Calculated properties

In2GaAlSe6 (P-6m2) | MACE-MPA-0 (machine-learned potential) | min. optical phonon freq. at Γ (imag. as negative): -82.02 cm⁻¹
Bi1 Ca3 P1 (No. 187) | PET-OMat-S (machine-learned potential) | mean atomic volume: 36.8 Å³ per atom
Ge2 La1 Pd2 (No. 139) | PBEsol | near-Fermi-level density of states (DOS, window half-width ≈ 0.2 eV): 0.554 states/eV per atom | free-carrier plasma energy averaged over all directions: 5.029 eV | intraband plasma energy for polarisation parallel to the basal plane: 4.358 eV | intraband plasma frequency ω<sub>p</sub> (E ∥ c): 6.156 eV | ρ × λ (directional average): 12.01 10⁻¹⁶ Ω m² | in-plane ρ<sub>0</sub> × λ (⊥ c): 14.92 10⁻¹⁶ Ω m²
CoNi3Ge2Si2 (Pm), +1.5% biaxial strain in the (001) plane | PBEsol | lattice parameter a: 5.363 Å | cell parameter along the b axis: 3.312 Å | c lattice constant: 5.643 Å | ρ<sub>calc</sub>: 7.229 g/cm3 | average distance from each atom to its closest neighbor: 2.299 Å | shortest Ni–neighbor distance in the first coordination shell: 2.290 Å
Mo2S2SeTe (P3m1) | PBE (remark: doubtful: it includes the strain energy of another functional's geometry) | heat of formation: -0.59 eV per atom
Mg6 S5 Se1 (No. 156) | PBEsol | mean atomic volume: 23.1 Å³ per atom
NbSSe (P-3m1) | optB86b-vdW | mean atomic volume: 20.8 Å³ per atom
Ga5P4As (R3m), -1.6% uniaxial strain along [1-100] | SevenNet-l3i5 (machine-learned potential) | mean atomic volume: 21.2 Å³ per atom
ordered Ga<sub>0.75</sub>Al<sub>0.25</sub>N (No. 6), ordered Pm structure with 33% unlike-atom pairs | GFN1-xTB (tight binding) | relative energy vs. the Pm ordering with 38% heteroatomic pairs: 1.284 meV/atom
rocksalt germanium(II) selenide | r2SCAN | speed of sound (longitudinal, polycrystalline): 4.739 km/s | shear sound speed (polycrystalline): 2.932 km/s | elastic Debye temperature θ<sub>D</sub>: 342.6 K
Al1 Ga1 In2 N4 (No. 6) | PET-OMAD-S (machine-learned potential) | mean atomic volume: 13.2 Å³ per atom
cubic perovskite caesium tin bromide, +1.6% (001) biaxial strain | CHGNet 0.3.0 (machine-learned potential) | mean atomic volume: 42.2 Å³ per atom